First-principles data

Y2Rh5Ga2Bi [No. 127]
functional: r²SCAN
electric field gradient (EFG) Vzz at bismuth nuclei: 8.35 ×10²¹ V/m²
η of the EFG at Bi: 0.00
magnitude of the Bi quadrupole coupling constant: 85.2 MHz
highest nuclear quadrupole resonance frequency of bismuth: 14.2 MHz

Ti4TaFe5 [No. 123]
functional: r²SCAN
electric field gradient (EFG) Vzz at tantalum nuclei: 2.97 ×10²¹ V/m²
η of the EFG at Ta: 0.45
magnitude of the Ta quadrupole coupling constant: 228 MHz
highest nuclear quadrupole resonance frequency of tantalum: 47.8 MHz

La4Ir2Ge [No. 122]
functional: r²SCAN
electric field gradient (EFG) Vzz at lanthanum nuclei: -6.91 ×10²¹ V/m²
η of the EFG at La: 0.36
magnitude of the La quadrupole coupling constant: 34.4 MHz
highest nuclear quadrupole resonance frequency of lanthanum: 7.28 MHz
electric field gradient (EFG) Vzz at germanium nuclei: 4.11 ×10²¹ V/m²
η of the EFG at Ge: 0.00

PrCoC2 [Cc]
functional: r²SCAN
electric field gradient (EFG) Vzz at cobalt nuclei: -4.50 ×10²¹ V/m²
η of the EFG at Co: 0.39
magnitude of the Co quadrupole coupling constant: 45.7 MHz
highest nuclear quadrupole resonance frequency of cobalt: 9.63 MHz